hybrid DFT (HSE06) gives the Re_Ga defect in gallium mononitride (charge +2, spin 1, about C3v symmetry, nucleus: N with 4 Ga at 1.93 to 1.96 Å, 3.77 Å from the atom with the most spin, mean of 6 alike) a principal ¹⁴N hyperfine value (smallest in size) of 0.52 MHz, a principal ¹⁴N hyperfine value (middle in size) of 0.64 MHz, a principal ¹⁴N hyperfine value (largest in size) of 1.00 MHz and a core-polarization part of the isotropic ¹⁴N hyperfine coupling of -0.10 MHz.
hybrid DFT (HSE06) predicts that the Ge_Al–Ge_Al complex in aluminium nitride (charge -1, spin 1/2, about Cs symmetry, nucleus: N with 3 Al at 1.81 to 1.93 Å and 1 Ge at 1.88 Å, 1.88 Å from the atom with the most spin) (remark: this charge is never the stable one) has a principal ¹⁴N hyperfine value (smallest in size) of 14.0 MHz, a principal ¹⁴N hyperfine value (middle in size) of 15.0 MHz, a principal ¹⁴N hyperfine value (largest in size) of 30.8 MHz and a core-polarization part of the isotropic ¹⁴N hyperfine coupling of -5.17 MHz.
hybrid DFT (HSE06) predicts that the La_Zr–N_O complex in monoclinic zirconium(IV) oxide (charge -1, spin 1/2, on the O site with 4 Zr at a mean 2.21 Å, about C1 symmetry, nucleus: N with 3 Zr at 2.19 to 2.28 Å and 1 La at 2.44 Å, part of the defect and with the most spin) (remark: this charge is never the stable one) has a principal ¹⁴N hyperfine value (smallest in size) of -17.7 MHz, a principal ¹⁴N hyperfine value (middle in size) of -18.4 MHz, a principal ¹⁴N hyperfine value (largest in size) of 91.9 MHz and a core-polarization part of the isotropic ¹⁴N hyperfine coupling of -37.6 MHz.
hybrid DFT (HSE06) predicts that the C_B–v_B complex in h-boron nitride (space group P6₃/mmc) (at the measured lattice, charge -1, spin 1/2, about Cs symmetry, nucleus: N with 3 B at 1.44 to 1.50 Å, 2.47 Å from the atom with the most spin) has a principal ¹⁴N hyperfine value (smallest in size) of 7.49 MHz, a principal ¹⁴N hyperfine value (middle in size) of 7.51 MHz, a principal ¹⁴N hyperfine value (largest in size) of 11.4 MHz and a core-polarization part of the isotropic ¹⁴N hyperfine coupling of -1.03 MHz.